First-principles data

1. InAlSb2 (space group P-4m2): a fit to the RPA's screening (on r2SCAN's bands) inverse range of the screening 1.12 Å⁻¹
2. LaBN2 (space group P-1): a fit to the RPA's screening (on r2SCAN's bands) inverse range of the screening 1.41 Å⁻¹
3. ZnBeGe2N4 (space group I-4): a fit to the RPA's screening (on r2SCAN's bands) inverse range of the screening 1.45 Å⁻¹
4. MgThN2 (space group Imma): a fit to the RPA's screening (on r2SCAN's bands) inverse range of the screening 1.35 Å⁻¹